Within PET-OMat-S (machine-learned potential), Hf5IrIn4 (space group P4/mmm) is found to have a softest optical mode frequency at q = 0 (negative if unstable) of 34.23 cm⁻¹.

RuCr2TiC2 (space group P63/mmc) was studied in PET-OMat-S (machine-learned potential), where its softest optical mode frequency at q = 0 (negative if unstable) equals 49.03 cm⁻¹.

Within PET-OMAD-S (machine-learned potential), Al4ScN5 (space group Imm2) is found to have a softest optical mode frequency at q = 0 (negative if unstable) of 152.8 cm⁻¹.

VPd5Si (space group P4/mmm) was studied in PET-OMat-S (machine-learned potential), where its softest optical mode frequency at q = 0 (negative if unstable) equals 96.44 cm⁻¹.

Fe4MnV5 (space group P4/mmm) was studied in rVV10, where its softest optical mode frequency at q = 0 (negative if unstable) equals 73.82 cm⁻¹.

Within MACE-MPA-0 (machine-learned potential), HfPdAuAl (space group F-43m) is found to have a softest optical mode frequency at q = 0 (negative if unstable) of 73.39 cm⁻¹.

HfZrO4 (space group I41/a) was studied in PBEsol, where its softest optical mode frequency at q = 0 (negative if unstable) equals 86.10 cm⁻¹, its orientationally averaged electronic relative permittivity ε_r,∞ equals 5.366, its directionally averaged long-wavelength refractive index equals 2.316 and its Δn (n_e − n_o) equals -0.116.

Within PET-OMat-S+D3(BJ) (machine-learned potential), KHCl2 (space group R-3m) is found to have a softest optical mode frequency at q = 0 (negative if unstable) of 84.42 cm⁻¹.

Ru4Zr2HfGe2Si2 (space group Immm) was studied in PBEsol, where its softest optical mode frequency at q = 0 (negative if unstable) equals 76.39 cm⁻¹.

Within GAM, LiSeAsS (space group Cm) is found to have a softest optical mode frequency at q = 0 (negative if unstable) of -51.42 cm⁻¹, a lowest photon energy hν with α ≥ 10 μm⁻¹ of 0.930 eV, a reflectance at 589 nm of 26.11 %, a refractive index at a wavelength of 589 nm of 2.720, an imaginary part of the refractive index at 589 nm of 0.942 and a refractive index at a wavelength of 193 nm of 2.271.

Within BEEF-vdW, NiCo2W (space group P4/mmm) is found to have a softest optical mode frequency at q = 0 (negative if unstable) of 130.9 cm⁻¹.

Within PBEsol, Al2CoFe (space group P4/mmm) is found to have a softest optical mode frequency at q = 0 (negative if unstable) of 221.2 cm⁻¹.

Within PBEsol, FeMn3Sc2 (space group P63/mmc) is found to have a softest optical mode frequency at q = 0 (negative if unstable) of 122.4 cm⁻¹.

Within SevenNet-l3i5+D3(BJ) (machine-learned potential), K4ThS4 (space group C2/m) is found to have a softest optical mode frequency at q = 0 (negative if unstable) of 69.64 cm⁻¹.

Within EAM (force field), Fe6PtCo (space group P-6m2) (remark: not the ground state) is found to have a softest optical mode frequency at q = 0 (negative if unstable) of 83.66 cm⁻¹.

Within r²SCAN, CrMnPt4Al2 (space group P4/mmm) (remark: not the ground state) is found to have a softest optical mode frequency at q = 0 (negative if unstable) of 77.14 cm⁻¹.

Pb7Lu3 (space group Cmmm) was studied in PET-OMat-S (machine-learned potential), where its softest optical mode frequency at q = 0 (negative if unstable) equals 24.41 cm⁻¹.

Within SevenNet-l3i5 (machine-learned potential), CuAuBr6 (space group R-3) is found to have a softest optical mode frequency at q = 0 (negative if unstable) of -60.75 cm⁻¹.

C6Cl2N2S4 (space group P21/c) (at 8 GPa) was studied in rVV10, where its softest optical mode frequency at q = 0 (negative if unstable) equals 46.47 cm⁻¹.

Within SevenNet-0 (machine-learned potential), TiZrSr2O6 (space group P21/c) is found to have a softest optical mode frequency at q = 0 (negative if unstable) of 75.94 cm⁻¹.

CSe2 (space group Pa-3) (at 6 GPa) was studied in r²SCAN+rVV10, where its softest optical mode frequency at q = 0 (negative if unstable) equals 45.30 cm⁻¹.

Within N12, CoSb2O6 (space group P-31m) is found to have a softest optical mode frequency at q = 0 (negative if unstable) of 116.1 cm⁻¹.

Sc2SbS (space group R-3m) was studied in GAM, where its softest optical mode frequency at q = 0 (negative if unstable) equals 133.2 cm⁻¹.

Within vdW-DF-cx, CdPb2O2I2 (space group C2/m) is found to have a softest optical mode frequency at q = 0 (negative if unstable) of 53.17 cm⁻¹.

Mn8CrVAl6 (space group I4/mmm) was studied in PET-OMat-S (machine-learned potential), where its softest optical mode frequency at q = 0 (negative if unstable) equals 112.2 cm⁻¹.

Within MACE-MPA-0 (machine-learned potential), Hg2Pb2SSe3 (space group Cm) (remark: doubtful: it relaxed to a cell whose proportions differ from the given one's by over 8%) is found to have a softest optical mode frequency at q = 0 (negative if unstable) of -30.25 cm⁻¹.

Within PET-OMat-S (machine-learned potential), FePt4Mn4 (space group I4/mmm) is found to have a softest optical mode frequency at q = 0 (negative if unstable) of 94.94 cm⁻¹.

ZnPbTe2 (space group R3m) was studied in r²SCAN+D3(BJ), where its softest optical mode frequency at q = 0 (negative if unstable) equals 24.54 cm⁻¹.

Within LDA, SrO4 (space group P2/m) is found to have a softest optical mode frequency at q = 0 (negative if unstable) of 30.57 cm⁻¹.

Within MACE-MPA-0+D3(BJ) (machine-learned potential), HfAgScSe4 (space group Imma) is found to have a softest optical mode frequency at q = 0 (negative if unstable) of 40.96 cm⁻¹.

Within PET-OMat-S (machine-learned potential), SnAgCu (space group R-3m) is found to have a softest optical mode frequency at q = 0 (negative if unstable) of 37.77 cm⁻¹.

Within PBEsol, InCu2U2 (space group P4/mbm) (remark: not the ground state) is found to have a softest optical mode frequency at q = 0 (negative if unstable) of 23.74 cm⁻¹.